Task: estimate the PBEsol result for Y2Co3Ru3Ni4 in P6/mmm, #191 ((1+1) SL) (remark: doubtful).
Answer: electronic density of states near the Fermi level (within about 0.4 eV) 1.247 states/eV per atom

Task: estimate the HSEsol result for Rb2Zn2AsP in P-6m2, #187 ((1+1) SL).
Answer: calculated band gap 1.11 eV

Task: estimate the HSE06 result for Sr2SiGeO6 in Pmma, #51 ((2+2) SL).
Answer: median photon energy hν for optical transitions 12.59 eV

Q: What does SevenNet-0 (machine-learned potential) give for ζ′-Au5Sn (remark: doubtful: it relaxed to a cell whose proportions differ from the given one's by over 8%)?
A: The formation energy per atom is -0.06 eV per atom.
As measured, it has a formation enthalpy of -34.8 kJ/mol (ζ′, hcp).

Task: estimate the PBEsol result for MoWAg2CuAl3 in Pm, #6 ((2+2) SL).
Answer: volume per atom 15.0 Å³/atom

Task: estimate the SOGGA11 result for Lu2SbBi in R-3m, #166.
Answer: electronic density of states near the Fermi level (within about 0.4 eV) 0.148 states/eV per atom

Q: What does r2SCAN give for TiIr5 in Cmmm, #65?
A: The a-axis lattice constant is 3.847 Å, the b-axis length is 11.63 Å, the unit-cell parameter c is 3.852 Å, the density is 19.45 g cm⁻³, the average nearest-neighbor distance ⟨d_NN⟩ is 2.711 Å and the average distance from Ti to its 12 nearest neighbors is 2.724 Å.

Task: estimate the WC result for CsRbHfF4Br2 in Cm, #8 ((1+1) SL) (remark: doubtful: it includes the strain energy of another functional's geometry).
Answer: formation energy per atom -3.04 eV per atom

Task: estimate the HSE06 result for W3Sn in Pm-3n, #223.
Answer: calculated band gap 0.00 eV

Q: What does HSE06 give for CsRbC2N2 in Pc, #7 ((2+2) SL)?
A: The median photon energy hν for optical transitions is 12.34 eV.

Task: estimate the PET-OMat-S (machine-learned potential) result for LiNaTaNbSe6 in Cm (1 + 1 superlattice).
Answer: formation energy per atom -0.70 eV per atom

Task: estimate the HISS result for TaRuGe in Pnma.
Answer: calculated band gap 0.00 eV

Task: estimate the PET-OMat-S (machine-learned potential) result for VNiSi in P63/mmc.
Answer: formation energy per atom -0.49 eV per atom

Task: estimate the r2SCAN result for SrZn2Bi2 in I4/mmm, #139.
Answer: formation energy per atom -0.34 eV per atom

Q: What does HSE06 give for davemaoite (CaSiO3) in Pm-3m, #221?
A: The calculated band gap is 5.90 eV.

Task: estimate the r2SCAN result for HgGeS in Pmmn, #59 (remark: doubtful: it relaxed to a cell whose proportions differ from the given one's by over 8%).
Answer: directionally averaged hole effective mass (harmonic mean) 0.308 m_0